First-principles data

formula, symmetry, method, electronic DOS in a window of about ±0.4 eV centered on the Fermi energy [states/eV per atom]
trigonal MoTiCN, P3, HSE, 0.283